First-principles data

When an interstitial As atom in ZnHg2Te3 (Cc) is calculated with r²SCAN+rVV10, the single-atom arsenic binding energy in the host is -2.22 eV and the net spin moment change of the simulation cell after inserting one arsenic atom is 0.00 Bohr magnetons. When a Co substitutional on Si in Be2GeSiN4 (I-4) is calculated with the study of a defect (r²SCAN, against HSE06's band edges), the E_f(defect) at E_F = (E_V + E_C)/2 for the most favorable chemical potentials is 3.34 eV. We ran r2SCAN on the (10-11) facet of GaHf4N2 (P6_3/mmc) and found that its surface energy σ is 2.01 J/m^2. When Bi8VSi7O28 (P1) is calculated with r2SCAN, the mean atomic volume is 14.0 Å3/atom. When CdLuCsTe3 (Cmcm) is calculated with r²SCAN+rVV10, the bulk modulus B_0 is 23 GPa. We ran r2SCAN on Al7Ag5Dy (Imm2) and found that its theoretical density is 6.53 g/cm^3, its decomposition energy ΔE_d (compound minus competing phases) is 7 meV/atom and its electronic DOS g(E_F) is 0.24 per eV per atom. When TaLi5O5 (C2/m) is calculated with the study of doping limits (r²SCAN, against HSE06's band edges), the n-type pinning energy below the CBM is 0.31 eV. When the (0001) facet of SnTlRh3S2 (R-3m) is calculated with r²SCAN+rVV10, the surface energy σ is 0.91 J/m^2. We ran r2SCAN on the (11-2) facet of NiNb2P (P2_1/m) (no spin) and found that its surface energy σ is 2.12 J/m^2. When Sr3SiO5 (strontium oxyorthosilicate) (P4/ncc) is calculated with r2SCAN, the r2SCAN-calculated ε_inf is 3.21. We ran r²SCAN+rVV10 on Ba5Nb2O11 (C2/c) and found that its heat of formation is -3.04 eV/atom. When sulvanite-type copper tantalum sulfide (P-43m) is calculated with r²SCAN+rVV10, the theoretical density is 5.13 g/cm^3 and the E_coh is 4.83 eV/atom. We ran r²SCANh on InN (indium mononitride) (F-43m) and found that its net magnetization is 0.00 Bohr magnetons per atom. We ran r2SCAN on the (112) facet of Rh3Ni3Hf2 (Pmmm) and found that its workfunction is 4.57 eV. When NaGeSbO5 (C2/c) is calculated with r2SCAN, the calculated E_gap is 2.96 eV. We ran r2SCAN on Pd6Mg5Sc (P2/m) and found that its theoretical density is 6.91 g/cm^3, its decomposition energy ΔE_d (compound minus competing phases) is 2 meV/atom, its E_coh is 3.85 eV/atom and its electronic DOS g(E_F) is 0.42 per eV per atom.